bare Cu(111), O atom (bonded to C and Al, and to Cu of the surface; one of 2 alike) of intact adsorbed Al(OMe)3, coverage 1.14 per nm² by r2SCAN ΔSCF on r2SCAN+rVV10 geometries (remark: its lab check passed, but had no case like this) => core-level O 1s binding energy (from the Fermi level, calibrated to one measured line) 531.11 eV
ZnO(10-10) (wurtzite), fluorinated, 11.9 F per square nanometre, surface O atom (bonded to 4 Zn; 1.6 Å below the adsorbate-free surface's top heavy atom) beside intact adsorbed EtSH, surface coverage 0.75 nm⁻² by HSE06 ΔSCF on r2SCAN+rVV10 geometries (remark: its lab check passed, but had no case like this; the surface is metastable, as it has a lower form; a bond of the surface opens) => core-level O 1s binding energy (from the vacuum level of the adsorbate-free surface, calibrated to one measured line) 537.32 eV, core-level O 1s binding-energy shift (relative to the substrate's own line) 0.07 eV
hydroxylated α-Al2O3(0001), with 15.3 bridging OH per nm², surface O atom (bonded to H and 2 Al, and to Al of the adsorbate; donating 2 H bonds to O; 0.1 Å above the adsorbate-free surface's top heavy atom) beside intact adsorbed Al(OiPr)3, coverage 0.73 per nm² by PBEsol ΔSCF on r2SCAN+rVV10 geometries (remark: its lab check passed, but had no case like this) => core-level O 1s binding energy (from the vacuum level of the adsorbate-free surface, calibrated to one measured line) 536.70 eV, core-level O 1s binding-energy shift (relative to the substrate's own line) 2.36 eV
bare amorphous HfO<sub>2</sub> substrate, surface O atom (bonded to H and 2 Hf; donating an H bond to S; 0.4 Å below the adsorbate-free surface's top heavy atom) beside reacted H2S (split into SH (on Hf) and H (on O)), surface coverage 0.84 nm⁻² by PBEsol ΔSCF on r2SCAN+rVV10 geometries (remark: its lab check passed, but had no case like this; one small patch, and a learned potential made the glass; other products may be lower) => core-level O 1s binding energy (from the vacuum level of the adsorbate-free surface, calibrated to one measured line) 536.99 eV, core-level O 1s binding-energy shift (relative to the substrate's own line) 1.22 eV